DFT results

At the PBEsol level, tetragonal AlBP2 (P-4m2) shows an a-axis length of 3.469 angstrom, a lattice parameter c of 5.219 angstrom, a mass per unit volume of 2.637 g cm⁻³, a ⟨dNN⟩ of 2.110 angstrom and a mean bond length at the P site for 4-fold coordination of 2.178 angstrom.